Calculated properties

1. amorphous HfO2 with 6.7 F per nm², ligand transfer F* + GaCl3 → Cl* + GaFCl2, which hands Cl to a top Hf atom (originally bonded to 5 F and 1 O), 1.19 nm² cell: transition-state theory on rev-vdW-DF2//r2SCAN+rVV10 (remark: r2SCAN+rVV10 missed its lab check on barriers; a higher saddle may lie on the way; a lower path may exist; one patch of a glass that a learned potential made; the barrier may be largely the molecule's release from another site; the products lie above the transition state; the surface is metastable, as it has a lower form) log10 of the rate per empty site in s⁻¹ for gas-phase reactant at 1 Torr crossing the barrier at 250 °C 3.5, log10 of the rate per empty site in s⁻¹ for gas-phase reactant at 1 Torr crossing the barrier at 350 °C 2.9, common logarithm of the elementary-step rate constant in s⁻¹ at 150 °C, referenced to the adsorbed state 3.2, common logarithm of the elementary-step rate constant in s⁻¹ at 250 °C, referenced to the adsorbed state 4.9, common logarithm of the elementary-step rate constant in s⁻¹ at 350 °C, referenced to the adsorbed state 6.0
2. Si-C bond breaking in SiF₃-CH=CH₂ by HF₂⁻ in aqueous solution, modelling a low-k film as deposited or plasma-exposed, 3 additional explicit H₂O, etchant at 1 mol L⁻¹, associative reaction path: PBE0-D3(BJ)/SMD//B3LYP-D4 (remark: this method missed its lab check) maximum Gibbs energy rise from the reactants or any minimum to a later transition state at 25 °C 84.4 kJ/mol, lg(k/s⁻¹) per bond from Eyring theory at 25 °C and c(etchant) = 1 mol/L -2.0
3. Sn in place of one Ru atom 4.4 Å below the Ru(10-11) surface: r2SCAN+rVV10 on rescaled rev-vdW-DF2 geometries (remark: the same calculation in rev-vdW-DF2 missed its lab check on pure metals) E_sub (Sn replacing Ru, solid α-Sn and solid Ru references) 0.68 eV
4. β-ZrF₄(100) carrying one extra ZrF₄ formula unit, ligand transfer F* + HI → I* + HF, which hands I to the added Zr atom (originally bonded to 6 F), 1.54 nm² supercell: transition-state theory on r2SCAN+rVV10 (remark: this method missed its lab check on barriers; the products lie above the transition state) log10 of the rate per empty site in s⁻¹ for gas-phase reactant at 1 Torr crossing the barrier at 150 °C 1.9, log10 of the rate per empty site in s⁻¹ for gas-phase reactant at 1 Torr crossing the barrier at 250 °C 1.9, log10 of the rate per empty site in s⁻¹ for gas-phase reactant at 1 Torr crossing the barrier at 350 °C 2.0, common logarithm of the elementary-step rate constant in s⁻¹ at 150 °C, referenced to the adsorbed state 8.5, common logarithm of the elementary-step rate constant in s⁻¹ at 250 °C, referenced to the adsorbed state 9.2, common logarithm of the elementary-step rate constant in s⁻¹ at 350 °C, referenced to the adsorbed state 9.6
5. one gallium atom incorporated on the silicon sublattice of TiSi at 3.4 Å below the Si/Ti-terminated (210) face, axes b < c < a: RPBE on rescaled rev-vdW-DF2 geometries (remark: the same calculation in rev-vdW-DF2 missed its lab check on pure metals) formation energy of substitutional Ga at the Si site relative to GaH₃(g) − 3/2 H₂(g) and Si(s) -0.43 eV, segregation energy ΔE_seg referenced to a like site 5.0 Å beneath the surface (negative values favour this site) 0.08 eV
6. bixbyite In2O3 in Ia-3, N on O's site next to Zn on In's site, in its lowest form at each charge: HSE06 (remark: an unsure charge correction; not checked against measurements) pressure dependence of the (+4/+3) level above EV, d(ET − EV)/dP -36 meV/GPa, linear pressure coefficient of E_CBM − ε(+4/+3) 73 meV/GPa
7. Si(OSiH₃)(SiH₃)₂-SiH₃ + OH⁻ reaction in water (Si-Si cleavage, cluster model of Si under native SiO_x), 3 additional explicit H₂O, etchant at 1 mol L⁻¹, associative reaction path: PBE0-D3(BJ)/SMD//B3LYP-D4 (remark: this method missed its lab check; the change with temperature is unreliable) lg(k/s⁻¹) per bond from Eyring theory at 80 °C and c(etchant) = 1 mol/L 5.9
8. the reaction SiHCl3* → SiHCl2* + Cl* on Si-terminated NbSi2(10-12) precovered with 11.7 F per nm², 1.53 nm² cell: harmonic transition-state theory on r2SCAN+rVV10//rev-vdW-DF2 (remark: the same calculation in rev-vdW-DF2 missed its lab check on clean surfaces' barriers; the surface itself rearranges; the layer rearranges into a lower form than its reference; the layer has a lower arrangement that the search missed; the barrier may be too high, as the path starts above the reactants' lowest state; counts from the reactant's rearranged layer; the top may be too high, as its layer is in a higher form than the reactant's; may include a further rebuilding of the surface) log10 of the forward rate constant in s⁻¹ at 200 °C -6.0, log10 of the forward rate constant in s⁻¹ at 300 °C -2.9, log10 of the forward rate constant in s⁻¹ at 400 °C -0.7
9. HfZrO₄ in Pc, La_Zr-La_Hf associate, atomically ordered alloy, global-minimum geometry for each charge state q: DD-r2SCAN (remark: not checked against measurements) defect relaxation volume for q = 0 29.0 Å³, strain derivative of the formation energy in charge state 0 under tensile biaxial strain in the (001) plane -530 meV/%, strain coefficient of the formation energy for uniaxial stress along [100], tension positive, charge state q = 0 -136 meV/%
10. wurtzite AlN in P6₃mc, Re_Al defect, spin state with total moment 5 μB for defect charge -1 and 4 μB for defect charge -2, metastable form of the defect at charge -2: HSE06 + one-dimensional multiphonon theory (remark: such values missed their lab check badly, and real capture can be far faster) electron capture cross section by direct multiphonon emission at room temperature for the defect in charge state -1 2.2e-18 cm², electron capture cross section by direct multiphonon emission at 150 K for the defect in charge state -1 4.9e-19 cm², electron capture cross section by direct multiphonon emission at 450 K for the defect in charge state -1 4.2e-18 cm², electron trapping coefficient at room temperature via direct multiphonon emission, trap charge state -1 prior to capture 4.7e-11 cm³/s, activation energy of the electron capture cross-section near 300 K, charge state -1 0.05 eV
11. pristine tantalum (110) substrate, surface Ta atom (bonded to 10 Ta, and to O of the adsorbate; 0.1 Å above the adsorbate-free surface's top heavy atom; one of 2 alike) beside reacted OH (split into O (on Ta) and H (on Ta)), surface coverage 0.81 nm⁻²: r2SCAN ΔSCF on r2SCAN+rVV10 geometries (remark: other products may be lower) Ta 4f7/2 core-level binding energy relative to EF (calibrated against one experimental peak) 22.29 eV, EB(Ta 4f7/2) − EB(substrate Ta 4f7/2) 0.73 eV, initial-state contribution to the substrate-referenced tantalum 4f7/2 binding-energy shift 0.83 eV, final-state term of ΔEB(Ta 4f7/2) relative to the substrate peak -0.10 eV
12. InN (space group P6_3mc) doped with 8.9×10²⁰ cm⁻³ of Te replacing 2.78% of the N atoms, periodic charge-neutral doping, pristine r2SCAN lattice constants, SOC not included: TASK on r2SCAN geometries (remark: the same calculation in HSE06 missed its lab check) calculated shift in bandgap energy from the undoped to the doped crystal (host-like band edges) -0.047 eV